Simulation summary

[vdW-DF-cx] TiMo2NbS8 (titanium molybdenum niobium sulfide) [P3m1], Fe_Mo defect (site 2 of 2), site fraction 1/6 (remark: doubtful: it includes the strain energy of another functional's geometry): substitution energy = 2.84 eV
[DFT-r2SCAN] HfZr2CN2 [P-3m1], Si_C defect, site fraction 1/4: substitution energy = 3.94 eV
[PBE+D3(BJ)] Ga2SeS [P3m1], Cd substituting for Ga (site 4 of 4), 1 in 16: substitution energy = 1.08 eV
[DFT-PBEsol] ordered PtNiGe0.75Si1.25 [Pm], Co_Ni defect (next to 4 Pt and 6 Si), site fraction 1/8: substitution energy = -0.22 eV